First-principles data

## PbTaSe₂ (P6̄m2)
DFT (r2SCAN) results
Fermi-level density of states g(EF) in the presence of SOC: 0.37 per eV per atom

## Ba₆Pt₂CuBr₃ (C2/m)
r2SCAN+rVV10 results
Fermi-level density of states g(EF) in the presence of SOC: 0.68 per eV per atom

## Ag₅In₂Sn (I4/mmm)
DFT (r2SCAN) results
Fermi-level density of states g(EF) in the presence of SOC: 0.30 per eV per atom

## Ba₂SbAs₂ (P4/mbm)
r2SCAN+rVV10 results
Fermi-level density of states g(EF) in the presence of SOC: 0.59 per eV per atom

## Ba₃Pt₂O₇ (Cc)
DFT (r2SCAN) results
Fermi-level density of states g(EF) in the presence of SOC: 0.24 per eV per atom

## ScNiCuSn (F4̄3m)
DFT (r2SCAN) results
Fermi-level density of states g(EF) in the presence of SOC: 0.38 per eV per atom

## WMnFe (R3̄m)
DFT (r2SCAN) results
Fermi-level density of states g(EF) in the presence of SOC: 0.79 per eV per atom
cohesive energy Ec including the spin-orbit interaction: 5.00 eV per atom

## Fe3Rh12Ir (P4/mmm)
DFT (r2SCAN) results
Fermi-level density of states g(EF) in the presence of SOC: 0.91 per eV per atom
cohesive energy Ec including the spin-orbit interaction: 5.29 eV per atom

## ScHf₃As₄ (I4/mmm)
DFT (r2SCAN) results
Fermi-level density of states g(EF) in the presence of SOC: 0.37 per eV per atom

## TaMnFeSn (F4̄3m)
DFT (r2SCAN) results
Fermi-level density of states g(EF) in the presence of SOC: 0.38 per eV per atom

## Ta6RhPt (Pm-3)
DFT (r2SCAN) results
Fermi-level density of states g(EF) in the presence of SOC: 0.77 per eV per atom
cohesive energy Ec including the spin-orbit interaction: 7.36 eV per atom

## WFe₄Ge (Imma)
DFT (r2SCAN) results
Fermi-level density of states g(EF) in the presence of SOC: 0.50 per eV per atom

## Zr₂IrSi₂ (Immm)
DFT (r2SCAN) results
Fermi-level density of states g(EF) in the presence of SOC: 0.52 per eV per atom
cohesive energy Ec including the spin-orbit interaction: 6.45 eV per atom

## Pd₅GaSb (P4/mmm)
DFT (r2SCAN) results
Fermi-level density of states g(EF) in the presence of SOC: 0.15 per eV per atom

## La₂Pt₄CuAs₃ (P4̄m2)
DFT (r2SCAN) results
Fermi-level density of states g(EF) in the presence of SOC: 0.42 per eV per atom

## Sr₂GaSn (P2₁/m)
DFT (r2SCAN) results
Fermi-level density of states g(EF) in the presence of SOC: 0.47 per eV per atom

## AuP₃ (Pmmn)
DFT (r2SCAN) results
Fermi-level density of states g(EF) in the presence of SOC: 0.22 per eV per atom

## NbIr3Ga2 (P4/mmm)
DFT (r2SCAN) results
Fermi-level density of states g(EF) in the presence of SOC: 0.28 per eV per atom

## Ti₂RhPt (P4/mmm)
DFT (r2SCAN) results
Fermi-level density of states g(EF) in the presence of SOC: 0.74 per eV per atom
cohesive energy Ec including the spin-orbit interaction: 5.81 eV per atom

## Ca₃Y₂Sb₃O₁₄ (C2/m)
DFT (r2SCAN) results
Fermi-level density of states g(EF) in the presence of SOC: 0.22 per eV per atom

## Y₃Mg₃PtCuAl (P6̄)
DFT (r2SCAN) results
Fermi-level density of states g(EF) in the presence of SOC: 0.68 per eV per atom
cohesive energy Ec including the spin-orbit interaction: 3.86 eV per atom

## W₂CoPt₈ (C2/m)
DFT (r2SCAN) results
Fermi-level density of states g(EF) in the presence of SOC: 0.73 per eV per atom
cohesive energy Ec including the spin-orbit interaction: 5.72 eV per atom

## Sc₅Ir₄Sn (P4/mmm)
DFT (r2SCAN) results
Fermi-level density of states g(EF) in the presence of SOC: 0.23 per eV per atom

## Nb₄W₂Ge₃C₃ (C2/c)
DFT (r2SCAN) results
Fermi-level density of states g(EF) in the presence of SOC: 0.46 per eV per atom